We ran HSE06 (partly with r2SCAN force constants) + T-matrix and Boltzmann transport on antimony incorporated on the carbon sublattice (SbC) in 4H-CSi (4H phase, defect on the C h site, charge state +1, without free-carrier scattering, orientationally averaged) (remark: the same calculation in r2SCAN missed its lab check on dopants that give free carriers; the defect's scattering is probably a little low; rough, as it's largely extrapolated to long waves; from a small supercell, whose images affect the defect strongly) and found that its lattice thermal conductivity (LTC) with 1 × 10^21 defects/cm^3 at T = 300 K is 48.6 W/(m K).